ZnPt3B (space group R-3m, #166) by r2SCAN meta-GGA → interband contribution to ε_2 at 3 eV 14, interband contribution to ε_2 at 5 eV 6.7
InZnSb2 (space group I-42d, #122) by r²SCAN+rVV10 → interband contribution to ε_2 at 0.5 eV 6.5, interband contribution to ε_2 at 0.75 eV 6.0, interband contribution to ε_2 at 1 eV 9.2, interband contribution to ε_2 at 1.25 eV 8.6, interband contribution to ε_2 at 1.5 eV 5.2, interband contribution to ε_2 at 2 eV 2.2
CaRh3Si2 (space group P6/mmm) by r2SCAN meta-GGA → interband contribution to ε_2 at 0.5 eV 11, interband contribution to ε_2 at 0.75 eV 11, interband contribution to ε_2 at 1 eV 27, interband contribution to ε_2 at 1.25 eV 20, interband contribution to ε_2 at 1.5 eV 21, interband contribution to ε_2 at 2 eV 15
GaNiSrBa (space group R3m, #160) by r²SCAN+rVV10 → interband contribution to ε_2 at 0.5 eV 59, interband contribution to ε_2 at 0.75 eV 28, interband contribution to ε_2 at 1 eV 36, interband contribution to ε_2 at 1.25 eV 21, interband contribution to ε_2 at 1.5 eV 14, interband contribution to ε_2 at 2 eV 9.0
YLaCa2 (space group P4mm, #99) by r2SCAN meta-GGA → interband contribution to ε_2 at 3 eV 4.3, interband contribution to ε_2 at 5 eV 2.3
ZnCu3Ba2 (space group Fmmm, #69) by r2SCAN meta-GGA → interband contribution to ε_2 at 0.5 eV 30, interband contribution to ε_2 at 0.75 eV 27, interband contribution to ε_2 at 1 eV 29, interband contribution to ε_2 at 1.25 eV 25, interband contribution to ε_2 at 1.5 eV 21, interband contribution to ε_2 at 2 eV 12
BiBaKPoO6 (space group P21/m, #11) by r2SCAN meta-GGA → interband contribution to ε_2 at 0.5 eV 0.14, interband contribution to ε_2 at 0.75 eV 14, interband contribution to ε_2 at 1 eV 24, interband contribution to ε_2 at 1.25 eV 7.3, interband contribution to ε_2 at 1.5 eV 3.3, interband contribution to ε_2 at 2 eV 2.1
Pt2NiV (space group I4/mmm, #139) by r2SCAN meta-GGA → interband contribution to ε_2 at 3 eV 23, interband contribution to ε_2 at 5 eV 7.1
AuPt6Rh (space group P4/mmm, #123) by r2SCAN meta-GGA → interband contribution to ε_2 at 3 eV 12, interband contribution to ε_2 at 5 eV 4.6
Ta8Al7 (space group P42/mnm) by r2SCAN meta-GGA → interband contribution to ε_2 at 3 eV 17, interband contribution to ε_2 at 5 eV 11
CrW6Ti (space group P4/mmm, #123) by r2SCAN meta-GGA → interband contribution to ε_2 at 3 eV 19, interband contribution to ε_2 at 5 eV 20
GaCu4Ba2Ge3 (space group P-4m2, #115) by r2SCAN meta-GGA → interband contribution to ε_2 at 3 eV 10, interband contribution to ε_2 at 5 eV 6.5